DFT results

alpha-Al2O3 (R-3c), Fe on Al's site, charge 0, spin 5/2, about C3 symmetry, nucleus: Al with 6 O at 1.86 to 1.97 Å, 2.71 Å from the atom with the most spin / r2SCAN on HSE06 geometries / ²⁷Al nuclear quadrupole coupling constant (NQCC): 2.01 MHz / site spin magnetisation (Voronoi-cell integration): -0.001 electrons